| compound | system | functional | remark | result |
|---|---|---|---|---|
| surface step MoO$_{2}$Cl$_{2}$* + Zn* → MoO$_{2}$Cl* + ZnCl* on the (110) face of molybdenum | - | RPBE//rev-vdW-DF2 | this method puts whole depositions too far uphill | ΔE$_{rxn}$ (species adsorbed separately) 0.04 eV |
| reaction [CH3][N]1[SiH]2[N]([CH3])[C]12[CH3]* → cyclo[C(CH3)N(CH3)SiHN(CH3)]* on Ir(111) | - | r²SCAN+rVV10//rev-vdW-DF2 | not checked against measurements; a pose with a barely broken bond is lower | ΔE$_{rxn}$ (species adsorbed separately) -0.72 eV |
| amorphous SiO$_{2}$ surface bearing 4.1 OH per square nanometre | etch step (*O)3Si(OH) + HCl(g) + H2O(g) → (*O)3SiCl + H2O(g) + H2O(g) (HCl replacing OH, with H2O as the proton's relay), four-coordinate silicon site, initial bond distances to oxygen 1.59, 1.61, 1.64 and 1.65 Å, 1.45 nm² cell | ωB97M-V//r²SCAN+rVV10 | not checked against measurements; one patch of a glass that a learned potential made; one site of one small amorphous model; the surface is metastable, as it has a lower form | reaction energy at infinite separation of both reactants and products 0.44 eV; energy of reaction at the most favorable site found, from isolated reactants to desorbed products 0.40 eV; energy change from the separated reactants to the products as adsorbed, desorption not included -0.28 eV; combined desorption energy of the two gas-phase products 0.72 eV |
| bond cleavage in CH$_{3}$OH* yielding CH$_{2}$OH* and H* on the (0001) facet of Ru after preadsorption of 1.9 C5H4Et per nm² | 1.59 nm² of surface per periodic cell | rev-vdW-DF2 | not checked against measurements | ΔE$_{rxn}$ (species adsorbed separately) -0.31 eV |